Crystal; Case; Method; Remark; Result
gaseous MnF4; name: manganese tetrafluoride; r2SCAN-D4//ωB97X-D3(BJ); "not checked against measurements; the double hybrid and the other functionals disagree"; ionisation energy (vertical) 11.96 eV
gaseous Ru(OAc); name: (acetato)ruthenium; B2GP-PLYP-D3(BJ)//ωB97X-D3(BJ); not checked against measurements; "ionisation energy (vertical) 7.89 eV; IE_ad 7.42 eV; adiabatic EA 1.00 eV"
gaseous BN; name: boron mononitride; B2GP-PLYP-D3(BJ)//ωB97X-D3(BJ); not checked against measurements; "ionisation energy (vertical) 11.54 eV; vertical first electron affinity 2.99 eV; anion VDE 3.11 eV"
gaseous NbF2Cl; name: chlorodifluoroniobium; ωB97M-V//ωB97X-D3(BJ); not checked against measurements; "ionisation energy (vertical) 8.69 eV; IE_ad 8.39 eV; vertical first electron affinity 1.13 eV"
gaseous Sb(CF3); name: (trifluoromethyl)antimony; B2GP-PLYP-D3(BJ)//ωB97X-D3(BJ); not checked against measurements; "ionisation energy (vertical) 9.03 eV; IE_ad 9.04 eV; vertical first electron affinity 1.68 eV; adiabatic EA 1.78 eV; anion VDE 1.85 eV"
gaseous In(OH); name: hydroxoindium; B2GP-PLYP-D3(BJ)//ωB97X-D3(BJ); not checked against measurements; "ionisation energy (vertical) 9.22 eV; IE_ad 9.15 eV"
gaseous WBr; name: tungsten monobromide; r2SCAN-D4//ωB97X-D3(BJ); "not checked against measurements; includes a large, rough spin-orbit shift"; "ionisation energy (vertical) 7.99 eV; IE_ad 7.84 eV; vertical first electron affinity 1.30 eV"
gaseous Rh(allyl)(CO); name: (allyl)(carbonyl)rhodium; CCSD(T)//ωB97X-D3(BJ); not checked against measurements; "ionisation energy (vertical) 7.69 eV; IE_ad 7.50 eV; vertical first electron affinity 0.69 eV; adiabatic EA 0.94 eV; anion VDE 1.13 eV"
gaseous AsOF; name: fluorooxoarsenic; CCSD(T)//ωB97X-D3(BJ); not checked against measurements; "ionisation energy (vertical) 11.81 eV; IE_ad 11.45 eV; vertical first electron affinity 0.97 eV; adiabatic EA 1.22 eV; anion VDE 1.37 eV"
gaseous HfMeF; name: fluoro(methyl)hafnium; PBE0-D3(BJ)//ωB97X-D3(BJ); "not checked against measurements; the spin-orbit correction may lower a closed shell slightly too much"; "ionisation energy (vertical) 6.99 eV; IE_ad 6.75 eV; vertical first electron affinity 0.62 eV; adiabatic EA 0.66 eV"
gaseous HfCl2Br2; name: dibromodichlorohafnium; PBE0-D3(BJ)//ωB97X-D3(BJ); not checked against measurements; "ionisation energy (vertical) 10.69 eV; IE_ad 10.40 eV; vertical first electron affinity 0.74 eV; adiabatic EA 1.21 eV; anion VDE 2.24 eV"
gaseous Sn(CH2tBu)Cl3; name: trichloro(neopentyl)tin; B2GP-PLYP-D3(BJ)//ωB97X-D3(BJ); not checked against measurements; "ionisation energy (vertical) 10.39 eV; vertical first electron affinity 0.31 eV; adiabatic EA 1.69 eV; anion VDE 3.19 eV"